amorphous indium-gallium oxide (3:1 In:Ga), O atom (bonded to 1 In and 2 Ga; 2.91 Å from the defect) at an O vacancy (charge +2; the missing O was bonded to 3 In and 1 Ga; nearest metals In at 2.1 Å, Ga at 2.4 Å, In at 2.5 Å, In at 2.7 Å and Ga at 3.3 Å); HSE06 on r2SCAN geometries (remark: such values missed their lab check; a learned potential made the glass; the sign means little, as η is near 1); quadrupole coupling C_Q of ¹⁷O: 4.72 MHz